Computed values

HSE06 predicts that FeRhS4 (P21/c) has a calculated band gap of 0.00 eV.